Formula; Symmetry; System; Theory; Mg-site substitutional solution enthalpy of Cd [eV]; Solution energy of Cd on the Mg site at saturation [eV]; Change in supercell volume on replacing one magnesium atom with cadmium [Å^3]
MgZr₃N₄; #139; dilute Cd solute; r²SCAN; 1.84; 1.84; 5.0